Task: estimate the DFT-PBEsol result for Sc4MgAg (space group P4/mmm).
Answer: lowest zone-center optical phonon frequency (negative if imaginary) 88.10 cm^-1

Q: What does DD-r²SCANH give for YLiSe2 (space group P3m1)?
A: The theoretical Eg is 3.50 eV.